ordered Ga0.875Al0.125As (space group F-43m), Ag_i defect, ordered alloy, under the most favorable growth conditions for the defect, Δμ_Ag = 0 eV relative to the elemental phase by r2SCAN with HSE06 band edges (remark: a lower state may be missing; not checked against measurements) -> formation energy at the VBM for charge state +1 1.37 eV, energy of defect formation with the Fermi level at the gap centre 2.11 eV
bixbyite In2O3 (space group Ia-3), Ga_In–Zn_In center, charge -1, on the In site with 6 O at 2.18 Å and the In site with 6 O at 2.13 to 2.23 Å, atom: Zn with 6 O at 2.07 to 2.30 Å, part of the defect by DFT-r2SCAN -> ground-state Bader charge of Zn 1.35 e
F-43m ZnSe with [Li_Zn] = 1.4×10²¹ cm⁻³ (6.25% of Zn sites), neutral dopants on a regular lattice, r2SCAN cell of the dopant-free crystal, SOC off by DFT-r2SCAN (remark: not checked against measurements) -> depth of the Fermi level below the VBM (pristine host, same hole density, compensating jellium) 0.223 eV
molybdenite (MoS2) (space group P63/mmc), N_i defect by DFT-HSE06 (remark: a lower state may be missing; this method missed its lab check on levels) -> zero-phonon energy for hole capture at a centre of charge -1 0.68 eV, relaxation energy for hole capture in charge state -1 0.09 eV, ⟨ħω⟩ (h⁺ capture, initial q = -1) 30 meV, lower-bound Huang-Rhys factor for capture of a hole by the defect with charge -1 3.0, classical activation barrier to radiationless hole capture at a centre of charge -1 0.96 eV, peak emission energy E_em for hole capture at charge -1 (if radiative) 0.59 eV